Simulation summary

Mo7TaN8 in Cm, no. 8, neutral missing molybdenum atom (site 4 of 5), 32-atom supercell, elemental reference states by HSE (remark: doubtful: it includes the strain energy of another functional's geometry) => formation energy 1.71 eV
Ni2Zr6Si5Ge in P1, no. 1, near pair by GGA-PBEsol => electronic DOS in a window of about ±0.4 eV centered on the Fermi energy 0.492 states/eV per atom